aluminum substituted on the hafnium site at the 180° domain wall on (010) in ferroelectric Pca2_1 Hf0.5Zr0.5O2 (with the tetragonal pattern kept and the polar layers in register, cations ordered in planes that alternate along c, at -1% biaxial strain across the polar axis, charge -1, defect at (0, 0, 0) of the non-polar parent's cell, one defect per 53 Å² of wall, wall moving with oxygen staying in its cation tetrahedron) was studied in PBEsol on r²SCAN+rVV10 geometries (remark: not checked against measurements), where its domain-wall motion barrier without the defect, for the same wall area equals 0.080 eV.

Gd substituting for Hf at a (011)-oriented head-to-tail 90° domain wall in ferroelectric orthorhombic Hf0.5Zr0.5O2 (Pca21) (a twin that exchanges b and c, by the operation (a,c,b), cations ordered in planes that alternate along a, charge -1, defect at (0, 0, 0) of the non-polar parent's cell, one defect per 75 Å² of wall, wall moving with oxygen staying in its cation tetrahedron) was studied in HSE06 on r²SCAN+rVV10 geometries (remark: not checked against measurements), where its domain-wall motion barrier without the defect, for the same wall area equals 0.041 eV.